First-principles data

At the r2SCAN level, Ba3YInSb4 (Pnma) shows a density of 5.31 g/cm³, an energy above competing phases of 52 meV/atom and a cohesive energy of 3.67 eV/atom.
According to r²SCAN+rVV10, Zr₂SnSe₅ (Cm) has a bulk modulus of 31 GPa.